Computed values

With SCAN, we obtain for half-Heusler ZrRhBi (+2% biaxial strain parallel to (001), zero out-of-plane strain) an energy relative to the unstrained cell of 16.48 meV/atom and a mean in-plane stress, positive in tension of 5.856 GPa.
With r2SCAN+D3(BJ), we obtain for Y₂H₂SeS₃ (Pm) (under uniaxial strain of +1.5% in the [010] direction, other dimensions fixed) an energy relative to the unstrained cell of 1.209 meV/atom and a uniaxial stress, positive in tension of 1.181 GPa.
With optB88-vdW, we obtain for CdLa₃O (Pm3̄m) (under uniaxial strain of +2% in the [110] direction, other dimensions fixed) an energy relative to the unstrained cell of 3.487 meV/atom and a uniaxial stress, positive in tension of 2.089 GPa.
With PBEsol, we obtain for NaRb2TlF6 (R-3) (-1.5% biaxial strain in the (0001) plane) an energy relative to the unstrained cell of 1.525 meV/atom and a mean in-plane stress, positive in tension of -0.953 GPa.
With MACE-MPA-0+D3(BJ) (machine-learned potential), we obtain for selenium disulfide (C2) ([010] axis strained uniaxially by +0.5%) (remark: doubtful: it relaxed to a cell whose proportions differ from the given one's by over 8%) an energy relative to the unstrained cell of 0.015 meV/atom and a uniaxial stress, positive in tension of 0.034 GPa.
With N12, we obtain for L10 AuCu (P4/mmm) (-0.8% uniaxial strain along [001]) (remark: doubtful: the k-mesh, or the interpolation on it, may be too coarse) an energy relative to the unstrained cell of 0.338 meV/atom and a uniaxial stress, positive in tension of -0.469 GPa.
Calculations on MgCdSe2 (P-4m2) (-1.2% biaxial strain in the (001) plane) with TM yield an energy relative to the unstrained cell of 1.035 meV/atom and a mean in-plane stress, positive in tension of -0.471 GPa.
Calculations on Ga₂BP₃ (Cmc2₁) ([010] axis strained uniaxially by -0.75%) with r2SCAN yield an energy relative to the unstrained cell of 0.617 meV/atom and a uniaxial stress, positive in tension of -1.569 GPa.
With r2SCAN, we obtain for Cd5SSe3Te (R3m) (-1.2% uniaxial strain along [11-20]) an energy relative to the unstrained cell of 0.585 meV/atom and a uniaxial stress, positive in tension of -0.536 GPa.
Calculations on ScAl₃N₄ (R3m) (-0.75% biaxial strain parallel to (0001)) with r2SCAN yield an energy relative to the unstrained cell of 1.732 meV/atom and a mean in-plane stress, positive in tension of -3.290 GPa.
Calculations on Ta2Co (I4/mcm) (+2% biaxial strain in the (110) plane) with r2SCAN yield an energy relative to the unstrained cell of 10.97 meV/atom and a mean in-plane stress, positive in tension of 5.322 GPa.
Calculations on Ac₂SeSBr₂ (P4̄m2) (+0.5% biaxial strain parallel to (001)) with PET-OMat-S (machine-learned potential) yield an energy relative to the unstrained cell of 0.494 meV/atom and a mean in-plane stress, positive in tension of 0.472 GPa.
With BEEF-vdW, we obtain for Ga₂AlPAs₂ (I4̄m2) (+1.6% biaxial strain parallel to (001), zero out-of-plane strain) an energy relative to the unstrained cell of 5.104 meV/atom and a mean in-plane stress, positive in tension of 2.276 GPa.
With sX-LDA, we obtain for PbSnSe₂ (P4/mmm) (+0.8% biaxial strain parallel to (001)) an energy relative to the unstrained cell of 1.612 meV/atom and a mean in-plane stress, positive in tension of 1.212 GPa.
Calculations on Ruddlesden-Popper barium orthostannate (I4/mmm) (+0.8% biaxial strain parallel to (001)) with TM yield an energy relative to the unstrained cell of 1.367 meV/atom and a mean in-plane stress, positive in tension of 1.578 GPa.
With r2SCAN+rVV10, we obtain for 3R-molybdenum diselenide (+2.4% biaxial strain parallel to (0001)) an energy relative to the unstrained cell of 15.72 meV/atom and a mean in-plane stress, positive in tension of 4.928 GPa.
Calculations on Pb₂GeSn (P3m1) (-1.6% biaxial strain parallel to (0001)) with HSE03 (remark: doubtful) yield an energy relative to the unstrained cell of 4.683 meV/atom.
Calculations on CrB-type molybdenum monoboride (+3.6% biaxial strain parallel to (100)) with MACE-MPA-0 (machine-learned potential) yield an energy relative to the unstrained cell of 47.22 meV/atom and a mean in-plane stress, positive in tension of 19.44 GPa.
Calculations on NaBiHf₂O₆ (Imm2) ([001] axis strained uniaxially by +2%) with vdW-DF3-opt1 yield an energy relative to the unstrained cell of 2.877 meV/atom and a uniaxial stress, positive in tension of 3.640 GPa.
Calculations on GdCuO₂ (P6₃/mmc) (-1% biaxial strain parallel to (0001)) with MACE-MPA-0 (machine-learned potential) yield an energy relative to the unstrained cell of 1.798 meV/atom and a mean in-plane stress, positive in tension of -1.773 GPa.
With rVV10, we obtain for HfSnS₄ (P3m1) ([11̄00] axis strained uniaxially by +1.5%) an energy relative to the unstrained cell of 1.878 meV/atom and a uniaxial stress, positive in tension of 1.700 GPa.
Calculations on B₄P₃Sb (P3m1) ([11̄00] axis strained uniaxially by -0.5%) with GFN1-xTB (tight binding) yield an energy relative to the unstrained cell of 0.316 meV/atom and a uniaxial stress, positive in tension of -1.559 GPa.
With SevenNet-l3i5 (machine-learned potential), we obtain for Pb₂CdS₂Se (Cm) (+3% biaxial strain parallel to (001), zero out-of-plane strain) an energy relative to the unstrained cell of 10.53 meV/atom and a mean in-plane stress, positive in tension of 1.716 GPa.
Calculations on Sn₃Ge₄C (P3m1) (under uniaxial strain of +2% in the [0001] direction, other dimensions fixed) with HSE06 yield an energy relative to the unstrained cell of 4.698 meV/atom and a uniaxial stress, positive in tension of 3.043 GPa.